Computed values

## Cr5GeB2 (I4/mcm)
DFT-r2SCAN results
mean Bader charge (Cr): 0.69 e
mean Bader charge (Ge): -1.15 e
mean Bader charge (B): -1.16 e

## TlInAt2 (R-3m)
r2SCAN+rVV10 results
mean Bader charge (Tl): 0.50 e
mean Bader charge (In): 0.56 e
mean Bader charge (At): -0.53 e

## MgSeO3 (Pnma)
DFT-r2SCAN results
mean Bader charge (Mg): 1.78 e
mean Bader charge (Se): 2.12 e
mean Bader charge (O): -1.30 e

## alpha-Mn2V2O7
r2SCAN+U results
mean Bader charge (Mn): 1.64 e
mean Bader charge (V): 2.30 e
mean Bader charge (O): -1.13 e

## KYCdCl6 (P-31c)
r2SCAN+rVV10 results
mean Bader charge (K): 0.88 e
mean Bader charge (Y): 2.19 e
mean Bader charge (Cd): 1.24 e
mean Bader charge (Cl): -0.72 e

## Ni3Zn intermetallic (C2/m)
DFT-r2SCAN results
mean Bader charge (Ni): -0.09 e
mean Bader charge (Zn): 0.27 e

## strontium plutonium oxide (Sr5Pu5O18) (P-1)
r2SCAN+U results
mean Bader charge (Sr): 1.64 e
mean Bader charge (Pu): 2.60 e
mean Bader charge (O): -1.18 e

## LaCu2InO4 (P-3m1)
DFT-r2SCAN results
mean Bader charge (La): 2.09 e
mean Bader charge (Cu): 0.56 e
mean Bader charge (In): 1.91 e
mean Bader charge (O): -1.28 e

## Hf2Ni9Te (P4/mmm)
DFT-r2SCAN results
mean Bader charge (Hf): 1.60 e
mean Bader charge (Ni): -0.35 e
mean Bader charge (Te): -0.07 e

## palladium copper arsenide (Pd5CuAs) (P4/mmm)
DFT-r2SCAN results
mean Bader charge (Pd): -0.11 e
mean Bader charge (Cu): 0.31 e
mean Bader charge (As): 0.26 e

## Rb2InP2S7 (C2/m)
r2SCAN+rVV10 results
mean Bader charge (Rb): 0.85 e
mean Bader charge (In): 1.45 e
mean Bader charge (P): 1.50 e
mean Bader charge (S): -0.88 e

## RbB3N2H12 (P21/c)
DFT-r2SCAN results
mean Bader charge (Rb): 0.87 e
mean Bader charge (B): 1.98 e
mean Bader charge (N): -1.55 e
mean Bader charge (H): -0.31 e

## Hf3Pd2Zn7 (R-3m)
DFT-r2SCAN results
mean Bader charge (Hf): 1.29 e
mean Bader charge (Pd): -0.90 e
mean Bader charge (Zn): -0.30 e

## Rb4CaCl6 (R-3c)
r2SCAN+rVV10 results
mean Bader charge (Rb): 0.86 e
mean Bader charge (Ca): 1.57 e
mean Bader charge (Cl): -0.84 e

## PbCl2-type BaBrCl (Pnma)
r2SCAN+rVV10 results
mean Bader charge (Ba): 1.59 e
mean Bader charge (Br): -0.79 e
mean Bader charge (Cl): -0.81 e

## lanthanum copper aluminum oxide (La3CuAl2O9) (P-3m1)
DFT-r2SCAN results
mean Bader charge (La): 2.16 e
mean Bader charge (Cu): 1.49 e
mean Bader charge (Al): 2.59 e
mean Bader charge (O): -1.46 e

## Sc8Fe2Al intermetallic (C2/m)
DFT-r2SCAN results
mean Bader charge (Sc): 1.13 e
mean Bader charge (Fe): -3.20 e
mean Bader charge (Al): -2.62 e

## YZrAg4 intermetallic (P4/mmm)
DFT-r2SCAN results
mean Bader charge (Y): 1.65 e
mean Bader charge (Zr): 1.51 e
mean Bader charge (Ag): -0.79 e

## HfNiRhAu intermetallic (Pmmm)
DFT-r2SCAN results
mean Bader charge (Hf): 1.80 e
mean Bader charge (Ni): -0.19 e
mean Bader charge (Rh): -0.71 e
mean Bader charge (Au): -0.90 e

## Cu2Ag3Au3 (Immm)
DFT-r2SCAN results
mean Bader charge (Cu): 0.27 e
mean Bader charge (Ag): 0.15 e
mean Bader charge (Au): -0.33 e

## gold indium selenide (AuInSe2) (I-42m)
r2SCAN+rVV10 results
mean Bader charge (Au): -0.09 e
mean Bader charge (In): 1.13 e
mean Bader charge (Se): -0.52 e

## Ca2LaZn intermetallic (I4/mmm)
DFT-r2SCAN results
mean Bader charge (La): 0.61 e
mean Bader charge (Zn): -2.26 e

## YMg9Cu3 (C2/m)
DFT-r2SCAN results
mean Bader charge (Y): 1.32 e
mean Bader charge (Mg): 1.10 e
mean Bader charge (Cu): -3.73 e

## Na2BiAsTe4 (P2/m)
r2SCAN+rVV10 results
mean Bader charge (Na): 0.84 e
mean Bader charge (Bi): 0.86 e
mean Bader charge (As): 0.35 e
mean Bader charge (Te): -0.72 e